InAl2AsBi2 in P3m1, no. 156 by MS2 → electronic DOS in a window of about ±0.2 eV centered on the Fermi energy 0.061 states/eV per atom
ordered In0.25Ga0.75P0.25Sb0.75 in P3m1, no. 156 by PBEsol → electronic DOS in a window of about ±0.2 eV centered on the Fermi energy 0.083 states/eV per atom
CrMo3Ru2 in R-3m, no. 166, biaxially strained by -1.2% in the (11-20) plane by r2SCAN+SOC → electronic DOS in a window of about ±0.2 eV centered on the Fermi energy 0.625 states/eV per atom, ΔE vs. the undeformed cell 6.220 meV/atom, average in-plane stress (σ_xx + σ_yy)/2 (tensile > 0) -5.705 GPa
Cu2Ga2Ge in P-3m1, no. 164, with the lattice vectors of Rh2Ga2Ge by HSE06 → electronic DOS in a window of about ±0.2 eV centered on the Fermi energy 0.278 states/eV per atom
IrPtCu2 in P4mm, no. 99, with the lattice vectors of IrNiCu2 by vdW-DF3-opt1 → electronic DOS in a window of about ±0.2 eV centered on the Fermi energy 0.854 states/eV per atom, mean carrier speed at the Fermi energy 3.730 10⁵ m/s
HfRuIrGa in F-43m, no. 216 by r²SCAN → electronic DOS in a window of about ±0.2 eV centered on the Fermi energy 0.075 states/eV per atom, shear modulus (VRH average) 116.8 GPa, isotropic Young's modulus in the Voigt–Reuss–Hill (VRH) scheme 300.5 GPa, C11 384.1 GPa, C12 159.2 GPa, C44 119.8 GPa
rocksalt zirconium monocarbide, biaxially strained by +1.5% in the (110) plane by MS2 → electronic DOS in a window of about ±0.2 eV centered on the Fermi energy 0.142 states/eV per atom, ΔE vs. the undeformed cell 9.005 meV/atom, average in-plane stress (σ_xx + σ_yy)/2 (tensile > 0) 7.349 GPa
RhCu5 in R32 by HSE12s+SOC → electronic DOS in a window of about ±0.2 eV centered on the Fermi energy 0.286 states/eV per atom